With HSE06 + spin-orbit coupling, we obtain for negative charge carriers (e⁻) in Zn2MoO7Se (space group P21) a Seebeck coefficient at 600 K (doping 1e+18 per cm³) of -772 μV/K, a Seebeck coefficient at 600 K (doping 1e+19 per cm³) of -574 μV/K, a Seebeck coefficient at 600 K (doping 1e+20 per cm³) of -377 μV/K and a Seebeck coefficient at 600 K (doping 1e+21 per cm³) of -184 μV/K.

With r²SCAN + spin-orbit coupling, we obtain for electrons in SrCaF4 (space group R-3m) a Seebeck coefficient at 600 K (doping 1e+18 per cm³) of -505 μV/K, a Seebeck coefficient at 600 K (doping 1e+19 per cm³) of -309 μV/K and a Seebeck coefficient at 600 K (doping 1e+20 per cm³) of -132 μV/K.

Calculations on negative charge carriers (e⁻) in BiDyBa2O6 (space group Fm-3m) with r²SCAN + spin-orbit coupling yield a Seebeck coefficient at 600 K (doping 1e+18 per cm³) of -596 μV/K, a Seebeck coefficient at 600 K (doping 1e+19 per cm³) of -399 μV/K, a Seebeck coefficient at 600 K (doping 1e+20 per cm³) of -210 μV/K and a Seebeck coefficient at 600 K (doping 1e+21 per cm³) of -69 μV/K.

With r²SCAN + spin-orbit coupling, we obtain for hole-type charge carriers in InYBa3S6 (space group R-3c) a Seebeck coefficient at 600 K (doping 1e+18 per cm³) of 760 μV/K, a Seebeck coefficient at 600 K (doping 1e+19 per cm³) of 562 μV/K, a Seebeck coefficient at 600 K (doping 1e+20 per cm³) of 365 μV/K and a Seebeck coefficient at 600 K (doping 1e+21 per cm³) of 174 μV/K.

Calculations on hole-type charge carriers in CdTl2GeTe4 (space group I-42m) with HSE06 + spin-orbit coupling yield a Seebeck coefficient at 600 K (doping 1e+18 per cm³) of 469 μV/K, a Seebeck coefficient at 600 K (doping 1e+19 per cm³) of 307 μV/K, a Seebeck coefficient at 600 K (doping 1e+20 per cm³) of 129 μV/K and a Seebeck coefficient at 600 K (doping 1e+21 per cm³) of 54 μV/K.

Calculations on negative charge carriers (e⁻) in ScCuBaTeSe2 (space group Cmcm) with r²SCAN + spin-orbit coupling (remark: The undoped crystal's own electrons and holes change the coefficient by 10 μV/K or more up to 10¹⁸ per cm³ at 600 K and up to 10¹⁹ at 900 K, and the second set's often at heavier doping and lower temperature too. Those values, of which some even have their sign reversed, hang on the gap, and on giving electrons and holes the same relaxation time. r2SCAN usually makes a gap too narrow. HSE06 gives these bands a gap of 0.93 eV) yield a Seebeck coefficient at 600 K (doping 1e+18 per cm³) of -366 μV/K, a Seebeck coefficient at 600 K (doping 1e+19 per cm³) of -376 μV/K, a Seebeck coefficient at 600 K (doping 1e+20 per cm³) of -192 μV/K and a Seebeck coefficient at 600 K (doping 1e+21 per cm³) of -64 μV/K.

Calculations on hole-type charge carriers in ScSbSe3 (space group P21/m) with r²SCAN + spin-orbit coupling (remark: The undoped crystal's own electrons and holes change the coefficient by 10 μV/K or more up to 10¹⁸ per cm³ at 900 K, and the second set's often at heavier doping and lower temperature too. Those values hang on the gap, and on giving electrons and holes the same relaxation time. r2SCAN usually makes a gap too narrow. HSE06 gives these bands a gap of 1.08 eV) yield a Seebeck coefficient at 600 K (doping 1e+18 per cm³) of 517 μV/K, a Seebeck coefficient at 600 K (doping 1e+19 per cm³) of 323 μV/K, a Seebeck coefficient at 600 K (doping 1e+20 per cm³) of 141 μV/K and a Seebeck coefficient at 600 K (doping 1e+21 per cm³) of 36 μV/K.

With r²SCAN + spin-orbit coupling, we obtain for negative charge carriers (e⁻) in Ti3La2Na2O10 (space group I4/mmm) a Seebeck coefficient at 600 K (doping 1e+18 per cm³) of -532 μV/K, a Seebeck coefficient at 600 K (doping 1e+19 per cm³) of -333 μV/K, a Seebeck coefficient at 600 K (doping 1e+20 per cm³) of -139 μV/K and a Seebeck coefficient at 600 K (doping 1e+21 per cm³) of -54 μV/K.

With HSE06 + spin-orbit coupling, we obtain for holes in Bi2MgSnO6 (space group R3) a Seebeck coefficient at 600 K (doping 1e+18 per cm³) of 800 μV/K, a Seebeck coefficient at 600 K (doping 1e+19 per cm³) of 601 μV/K, a Seebeck coefficient at 600 K (doping 1e+20 per cm³) of 403 μV/K and a Seebeck coefficient at 600 K (doping 1e+21 per cm³) of 210 μV/K.

Calculations on negative charge carriers (e⁻) in osmium digermanide (space group C2/m) with r²SCAN + spin-orbit coupling (remark: The undoped crystal's own electrons and holes change the coefficient by 10 μV/K or more up to 10²⁰ per cm³ at 300 K, up to 10²⁰ at 600 K and up to 10²¹ at 900 K, and the second set's often at heavier doping and lower temperature too. Those values, of which some even have their sign reversed, hang on the overlap, and on giving electrons and holes the same relaxation time. HSE06 gives these bands a gap of 0.22 eV) yield a Seebeck coefficient at 600 K (doping 1e+18 per cm³) of 45 μV/K, a Seebeck coefficient at 600 K (doping 1e+19 per cm³) of 42 μV/K, a Seebeck coefficient at 600 K (doping 1e+20 per cm³) of 12 μV/K and a Seebeck coefficient at 600 K (doping 1e+21 per cm³) of -87 μV/K.

Calculations on hole-type charge carriers in TlBa2O7H7 (space group C2/c) with HSE06 + spin-orbit coupling (remark: The holes are so heavy that they may hop rather than move in bands, which the calculation assumes) yield a Seebeck coefficient at 600 K (doping 1e+18 per cm³) of 760 μV/K, a Seebeck coefficient at 600 K (doping 1e+19 per cm³) of 561 μV/K, a Seebeck coefficient at 600 K (doping 1e+20 per cm³) of 363 μV/K and a Seebeck coefficient at 600 K (doping 1e+21 per cm³) of 163 μV/K.

Calculations on holes in MoP2O8 (space group P21212) with HSE06 + spin-orbit coupling (remark: The holes are so heavy that they may hop rather than move in bands, which the calculation assumes) yield a Seebeck coefficient at 600 K (doping 1e+18 per cm³) of 806 μV/K, a Seebeck coefficient at 600 K (doping 1e+19 per cm³) of 608 μV/K, a Seebeck coefficient at 600 K (doping 1e+20 per cm³) of 409 μV/K and a Seebeck coefficient at 600 K (doping 1e+21 per cm³) of 207 μV/K.

Calculations on negative charge carriers (e⁻) in PdCs2Sb2 (space group Cmcm) with HSE06 + spin-orbit coupling yield a Seebeck coefficient at 600 K (doping 1e+18 per cm³) of -673 μV/K, a Seebeck coefficient at 600 K (doping 1e+19 per cm³) of -475 μV/K, a Seebeck coefficient at 600 K (doping 1e+20 per cm³) of -281 μV/K and a Seebeck coefficient at 600 K (doping 1e+21 per cm³) of -110 μV/K.

Calculations on electrons in Sr2Ti3O8 (space group C2/m) with HSE06 + spin-orbit coupling yield a Seebeck coefficient at 600 K (doping 1e+18 per cm³) of -777 μV/K, a Seebeck coefficient at 600 K (doping 1e+19 per cm³) of -579 μV/K, a Seebeck coefficient at 600 K (doping 1e+20 per cm³) of -381 μV/K and a Seebeck coefficient at 600 K (doping 1e+21 per cm³) of -187 μV/K.

Calculations on hole-type charge carriers in AlGaZnSe4 (space group I-4) with r²SCAN + spin-orbit coupling yield a Seebeck coefficient at 600 K (doping 1e+18 per cm³) of 666 μV/K, a Seebeck coefficient at 600 K (doping 1e+19 per cm³) of 469 μV/K, a Seebeck coefficient at 600 K (doping 1e+20 per cm³) of 278 μV/K and a Seebeck coefficient at 600 K (doping 1e+21 per cm³) of 126 μV/K.

With HSE06 + spin-orbit coupling, we obtain for electrons in AgF (space group Pm-3m) a Seebeck coefficient at 600 K (doping 1e+18 per cm³) of -451 μV/K, a Seebeck coefficient at 600 K (doping 1e+19 per cm³) of -257 μV/K and a Seebeck coefficient at 600 K (doping 1e+20 per cm³) of -94 μV/K.

With r²SCAN + spin-orbit coupling, we obtain for holes in Cd2Sn2SbP3 (space group C2) (remark: The undoped crystal's own electrons and holes change the coefficient by 10 μV/K or more up to 10¹⁸ per cm³ at 600 K and up to 10¹⁹ at 900 K, and the second set's often at heavier doping and lower temperature too. Those values, of which some even have their sign reversed, hang on the gap, and on giving electrons and holes the same relaxation time. r2SCAN usually makes a gap too narrow. HSE06 gives these bands a gap of 0.79 eV) a Seebeck coefficient at 600 K (doping 1e+18 per cm³) of 505 μV/K, a Seebeck coefficient at 600 K (doping 1e+19 per cm³) of 377 μV/K, a Seebeck coefficient at 600 K (doping 1e+20 per cm³) of 206 μV/K and a Seebeck coefficient at 600 K (doping 1e+21 per cm³) of 90 μV/K.

Calculations on negative charge carriers (e⁻) in silver metagermanate (space group Cmc21) with r²SCAN + spin-orbit coupling (remark: The undoped crystal's own electrons and holes change the coefficient by 10 μV/K or more up to 10¹⁸ per cm³ at 300 K, up to 10¹⁹ at 600 K and up to 10¹⁹ at 900 K, and the second set's often at heavier doping and lower temperature too. Those values hang on the gap, and on giving electrons and holes the same relaxation time. r2SCAN usually makes a gap too narrow. HSE06 gives these bands a gap of 1.18 eV) yield a Seebeck coefficient at 600 K (doping 1e+18 per cm³) of -192 μV/K, a Seebeck coefficient at 600 K (doping 1e+19 per cm³) of -202 μV/K and a Seebeck coefficient at 600 K (doping 1e+20 per cm³) of -98 μV/K.

With HSE06 + spin-orbit coupling, we obtain for hole-type charge carriers in CaTiB2O6 (space group R-3) a Seebeck coefficient at 600 K (doping 1e+18 per cm³) of 792 μV/K, a Seebeck coefficient at 600 K (doping 1e+19 per cm³) of 594 μV/K, a Seebeck coefficient at 600 K (doping 1e+20 per cm³) of 396 μV/K and a Seebeck coefficient at 600 K (doping 1e+21 per cm³) of 204 μV/K.

With HSE06 + spin-orbit coupling, we obtain for hole-type charge carriers in dolomite calcium magnesium carbonate (remark: The holes are so heavy that they may hop rather than move in bands, which the calculation assumes) a Seebeck coefficient at 600 K (doping 1e+18 per cm³) of 881 μV/K, a Seebeck coefficient at 600 K (doping 1e+19 per cm³) of 683 μV/K, a Seebeck coefficient at 600 K (doping 1e+20 per cm³) of 484 μV/K and a Seebeck coefficient at 600 K (doping 1e+21 per cm³) of 284 μV/K.

With r²SCAN + spin-orbit coupling, we obtain for hole-type charge carriers in silver hexafluorophosphate (space group Fm-3m) (remark: The holes are so heavy that they may hop rather than move in bands, which the calculation assumes) a Seebeck coefficient at 600 K (doping 1e+18 per cm³) of 871 μV/K, a Seebeck coefficient at 600 K (doping 1e+19 per cm³) of 673 μV/K, a Seebeck coefficient at 600 K (doping 1e+20 per cm³) of 474 μV/K and a Seebeck coefficient at 600 K (doping 1e+21 per cm³) of 274 μV/K.

With HSE06 + spin-orbit coupling, we obtain for electrons in NH4BeF3 (space group P21/c) a Seebeck coefficient at 600 K (doping 1e+18 per cm³) of -521 μV/K, a Seebeck coefficient at 600 K (doping 1e+19 per cm³) of -324 μV/K and a Seebeck coefficient at 600 K (doping 1e+20 per cm³) of -145 μV/K.

Calculations on holes in beta-B2O3 (space group Cmc21) with r²SCAN + spin-orbit coupling yield a Seebeck coefficient at 600 K (doping 1e+18 per cm³) of 833 μV/K, a Seebeck coefficient at 600 K (doping 1e+19 per cm³) of 635 μV/K, a Seebeck coefficient at 600 K (doping 1e+20 per cm³) of 437 μV/K and a Seebeck coefficient at 600 K (doping 1e+21 per cm³) of 242 μV/K.

Calculations on hole-type charge carriers in GaNi2Hf2Sb (space group I-42d) with HSE06 + spin-orbit coupling yield a Seebeck coefficient at 600 K (doping 1e+18 per cm³) of 241 μV/K, a Seebeck coefficient at 600 K (doping 1e+19 per cm³) of 465 μV/K, a Seebeck coefficient at 600 K (doping 1e+20 per cm³) of 284 μV/K and a Seebeck coefficient at 600 K (doping 1e+21 per cm³) of 113 μV/K.

Calculations on electrons in Ga3AlO6 (space group R-3) with HSE06 + spin-orbit coupling yield a Seebeck coefficient at 600 K (doping 1e+18 per cm³) of -428 μV/K, a Seebeck coefficient at 600 K (doping 1e+19 per cm³) of -235 μV/K and a Seebeck coefficient at 600 K (doping 1e+20 per cm³) of -82 μV/K.

With HSE06 + spin-orbit coupling, we obtain for hole-type charge carriers in LaBa2SbO6 (space group R-3) a Seebeck coefficient at 600 K (doping 1e+18 per cm³) of 841 μV/K, a Seebeck coefficient at 600 K (doping 1e+19 per cm³) of 642 μV/K, a Seebeck coefficient at 600 K (doping 1e+20 per cm³) of 444 μV/K and a Seebeck coefficient at 600 K (doping 1e+21 per cm³) of 245 μV/K.

Calculations on negative charge carriers (e⁻) in half-Heusler IrHfSb (space group F-43m) with r²SCAN + spin-orbit coupling yield a Seebeck coefficient at 600 K (doping 1e+18 per cm³) of -413 μV/K, a Seebeck coefficient at 600 K (doping 1e+19 per cm³) of -226 μV/K, a Seebeck coefficient at 600 K (doping 1e+20 per cm³) of -103 μV/K and a Seebeck coefficient at 600 K (doping 1e+21 per cm³) of -127 μV/K.

With HSE06 + spin-orbit coupling, we obtain for negative charge carriers (e⁻) in InBi2AgS5 (space group Cmc21) a Seebeck coefficient at 600 K (doping 1e+18 per cm³) of -581 μV/K, a Seebeck coefficient at 600 K (doping 1e+19 per cm³) of -384 μV/K, a Seebeck coefficient at 600 K (doping 1e+20 per cm³) of -200 μV/K and a Seebeck coefficient at 600 K (doping 1e+21 per cm³) of -78 μV/K.

Calculations on negative charge carriers (e⁻) in InMg2AgSe4 (space group Cm) with HSE06 + spin-orbit coupling yield a Seebeck coefficient at 600 K (doping 1e+18 per cm³) of -357 μV/K, a Seebeck coefficient at 600 K (doping 1e+19 per cm³) of -174 μV/K and a Seebeck coefficient at 600 K (doping 1e+20 per cm³) of -56 μV/K.

With r²SCAN + spin-orbit coupling, we obtain for hole-type charge carriers in gold monochloride (space group I41/amd) a Seebeck coefficient at 600 K (doping 1e+18 per cm³) of 543 μV/K, a Seebeck coefficient at 600 K (doping 1e+19 per cm³) of 347 μV/K, a Seebeck coefficient at 600 K (doping 1e+20 per cm³) of 172 μV/K and a Seebeck coefficient at 600 K (doping 1e+21 per cm³) of 69 μV/K.

Calculations on electrons in Bi2MoO6 (space group Cmce) with r²SCAN + spin-orbit coupling (remark: The undoped crystal's own electrons and holes change the coefficient by 10 μV/K or more up to 10¹⁹ per cm³ at 600 K and up to 10¹⁹ at 900 K, and the second set's often at heavier doping and lower temperature too. Those values hang on the gap, and on giving electrons and holes the same relaxation time. r2SCAN usually makes a gap too narrow. HSE06 gives these bands a gap of 1.02 eV) yield a Seebeck coefficient at 600 K (doping 1e+18 per cm³) of -325 μV/K, a Seebeck coefficient at 600 K (doping 1e+19 per cm³) of -317 μV/K and a Seebeck coefficient at 600 K (doping 1e+20 per cm³) of -138 μV/K.

With r²SCAN + spin-orbit coupling, we obtain for hole-type charge carriers in CuBaSb (space group P63/mmc) (remark: The undoped crystal's own electrons and holes change the coefficient by 10 μV/K or more up to 10²⁰ per cm³ at 300 K, up to 10²⁰ at 600 K and up to 10²⁰ at 900 K, and the second set's often at heavier doping and lower temperature too. Those values, of which some even have their sign reversed, hang on the overlap, and on giving electrons and holes the same relaxation time. r2SCAN can close a real gap. HSE06 gives these bands no gap) a Seebeck coefficient at 600 K (doping 1e+18 per cm³) of -5 μV/K, a Seebeck coefficient at 600 K (doping 1e+19 per cm³) of -1 μV/K, a Seebeck coefficient at 600 K (doping 1e+20 per cm³) of 37 μV/K and a Seebeck coefficient at 600 K (doping 1e+21 per cm³) of 36 μV/K.